compound  case  method  remark  core-level Ru 3d5/2 binding energy (from the Fermi level, calibrated to one measured line) [eV]  core-level Ru 3d5/2 binding-energy shift (relative to the substrate's own line) [eV]
bare Ru(0001) surface  surface Ru atom (bonded to 9 Ru, and to B and Cl of the adsorbate; 0.1 Å above the adsorbate-free surface's top heavy atom; one of 2 alike) beside reacted BCl3 (split into BCl2 (on Ru) and Cl (on Ru)), surface coverage 0.99 nm⁻²  RPBE ΔSCF on r2SCAN+rVV10 geometries  its lab check passed, but had no case like this; other products may be lower  279.79  -0.21